{"compound": "HgCu₂SiSeTe₃", "space_group": "Cm", "method": "DFT-LDA", "remark": "doubtful: it includes the strain energy of another functional's geometry", "formation energy per atom [eV/atom]": -0.11}